Computed values

Within HSE06, BaCuVS3 (space group Cmcm) is found to have a theoretical band gap E$_g$ of 0.97 eV. monoclinic BaNbF7 (space group #11) was studied in HSE06, where its theoretical band gap E$_g$ equals 6.96 eV. monoclinic Tl3Ba2USe6 (space group #12) was studied in HSE06, where its theoretical band gap E$_g$ equals 1.88 eV. C$_{15}$H$_{17}$NO (space group #4) was studied in HSE06, where its theoretical band gap E$_g$ equals 4.83 eV. K$_2$Al(CO$_3$)(PO$_4$) (space group #11) was studied in HSE06, where its theoretical band gap E$_g$ equals 6.94 eV. Ti$_2$Rh$_2$SbAs (space group #6) was studied in HSE06, where its theoretical band gap E$_g$ equals 1.50 eV. Within HSE06, RbGaAl$_2$Cl$_8$ (space group #148) is found to have a theoretical band gap E$_g$ of 5.43 eV. EuB$_2$O$_4$Cl (space group #2) was studied in HSE06, where its theoretical band gap E$_g$ equals 1.73 eV. Within HSE06, AuIn$_3$Sn$_2$S$_8$ (space group #160) is found to have a theoretical band gap E$_g$ of 0.10 eV. Within HSE06, TlAlSn2F8 (space group P-1) is found to have a theoretical band gap E$_g$ of 4.25 eV. Within r2SCAN, CoAu$_2$Sn$_4$ (space group #12) is found to have a theoretical band gap E$_g$ of 0.00 eV. Within HSE06, monoclinic Ca3U2PuN6 (space group #12) is found to have a theoretical band gap E$_g$ of 0.00 eV.